| Formula | Space group | System | Functional | Formation energy [eV atom⁻¹] |
|---|---|---|---|---|
| PdNiPt2Ge4 | #6 | superlattice with a 1 + 1 repeat | PBE | -0.43 |